{"formula": "monoclinic HfO2", "case": "Sn_Hf–Zr_Hf, charge -1, spin 1/2, about C1 symmetry, nucleus: Hf with 7 O at 2.06 to 2.23 Å, 4.0 Å from the atom with the most spin", "xc": "r2SCAN on HSE06 geometries", "remark": "this charge is never the stable one", "net spin within the atom's Voronoi cell [electrons]": 0.009}
{"formula": "zincblende SiC", "case": "Ni_Si center, 3C polytype, charge +1, spin 1/2, about C3v symmetry, nucleus: Si with 4 C at 1.87 to 1.91 Å, 3.08 Å from the atom with the most spin, mean of 6 alike", "xc": "DD-PBE0 on HSE06 geometries", "net spin within the atom's Voronoi cell [electrons]": 0.001}